Calculated properties

vacant O site with 2 additional H near the a-SiO₂/a-InGaZnO₄ interface (model #2), depth in a-InGaZnO₄ = 1.3 Å, relative to interface 2 / r²SCAN (remark: one site in one model; a lower structure may be missing; the passivant doesn't stay bonded at the defect; an unsure charge correction; not checked against measurements) / binding energy against dissociation into 2 free H atoms (positive = bound), at EF = EV of amorphous InGaZnO₄ 8.60 eV / binding energy of 2 H relative to free atoms (positive = bound), with the Fermi level at midgap of amorphous InGaZnO₄ 7.09 eV